DFT results

* CH3CH2I* → C2H5* + I* on Ru(0001) precovered with 4.9 I/nm², 1.02 nm² surface supercell: harmonic transition-state theory on RPBE//rev-vdW-DF2 (remark: further bonds break past the saddle; the reactant is unbound in this method, so this means little) log10 of the forward rate constant in s⁻¹ at 200 °C 7.1, log10 of the forward rate constant in s⁻¹ at 300 °C 8.0, log10 of the forward rate constant in s⁻¹ at 400 °C 8.7
* elementary step CH2CHCHCH* + O* → CH2CHCCH* + OH* on Rh(100): harmonic transition-state theory on optB88-vdW//rev-vdW-DF2 (remark: the same calculation in rev-vdW-DF2 missed its lab check on barriers) log₁₀(k1/s⁻¹), forward step, per site with θ = 1 for each adsorbed reactant, T = 200 °C 0.2, log₁₀(k1/s⁻¹), forward step, per site with θ = 1 for each adsorbed reactant, T = 300 °C 2.4, log₁₀(k1/s⁻¹), forward step, per site with θ = 1 for each adsorbed reactant, T = 400 °C 3.9, 300 °C reverse rate constant per site at unit coverages, log10(k/s⁻¹) -0.5